{"formula": "MgCdSSe", "sg": "Pmm2, orthorhombic", "case": "-1% uniaxial strain along [010]", "xc": "PBEsol", "longest Mg–X distance (X = first-shell neighbor) [Å]": 2.558, "avg. transverse strain εT [%]": 0.364}
{"formula": "Pb4Mg4S7Se", "sg": "Cm", "case": "-1% biaxial strain in the (100) plane", "xc": "PBEsol", "longest Mg–X distance (X = first-shell neighbor) [Å]": 2.645, "perpendicular strain ε⊥ along the (100) normal [%]": 1.012}
{"formula": "ordered Mg₀.₆Zn₀.₄S", "sg": "Immm, orthorhombic", "xc": "PBEsol", "longest Mg–X distance (X = first-shell neighbor) [Å]": 2.598}
{"formula": "MgNiO2", "sg": "C2/m", "case": "+0.75% biaxial strain in the (001) plane", "xc": "PBE", "remark": "doubtful", "longest Mg–X distance (X = first-shell neighbor) [Å]": 2.130, "perpendicular strain ε⊥ along the (001) normal [%]": -0.491}
{"formula": "MgZn3O4", "sg": "Cm", "case": "+2% uniaxial strain along [001]", "xc": "PBE", "longest Mg–X distance (X = first-shell neighbor) [Å]": 2.000, "avg. transverse strain εT [%]": -0.697}
{"formula": "ordered Mg₀.₁₂₅Zn₀.₈₇₅O", "sg": "Pm, monoclinic", "case": "+1.6% uniaxial strain along [010]", "xc": "PBE", "longest Mg–X distance (X = first-shell neighbor) [Å]": 1.999, "avg. transverse strain εT [%]": -0.569}
{"formula": "MgCrPBr", "sg": "Pmm2, orthorhombic", "xc": "PBEsol", "longest Mg–X distance (X = first-shell neighbor) [Å]": 2.689}
{"formula": "ordered Mg₀.₅Zn₀.₅O", "sg": "Pm, monoclinic", "case": "-2.25% biaxial strain in the (001) plane", "xc": "PBE", "longest Mg–X distance (X = first-shell neighbor) [Å]": 1.989, "perpendicular strain ε⊥ along the (001) normal [%]": 2.333}
{"formula": "MgH₂MoO₅", "sg": "P1̄, triclinic", "case": "+2% uniaxial strain along [001]", "xc": "PBE", "longest Mg–X distance (X = first-shell neighbor) [Å]": 2.245, "avg. transverse strain εT [%]": -0.368}
{"formula": "MgCdZnO3", "sg": "Cm", "case": "at 8 GPa", "xc": "PBEsol", "longest Mg–X distance (X = first-shell neighbor) [Å]": 1.933, "ΔV/V0 [%]": -5.609}
{"formula": "MgMnZnN₃", "sg": "Cc, monoclinic", "case": "-2.4% biaxial strain in the (100) plane", "xc": "PBE", "longest Mg–X distance (X = first-shell neighbor) [Å]": 2.102, "perpendicular strain ε⊥ along the (100) normal [%]": 2.215}
{"formula": "ordered Mg₀.₆Zn₀.₄O", "sg": "C2/m, monoclinic", "case": "+0.8% biaxial strain in the (001) plane", "xc": "PBE", "longest Mg–X distance (X = first-shell neighbor) [Å]": 2.154, "perpendicular strain ε⊥ along the (001) normal [%]": -0.605}
{"formula": "MgZnW₂O₈", "sg": "P2, monoclinic", "case": "-1% uniaxial strain along [001]", "xc": "PBEsol", "longest Mg–X distance (X = first-shell neighbor) [Å]": 2.146, "avg. transverse strain εT [%]": 0.326}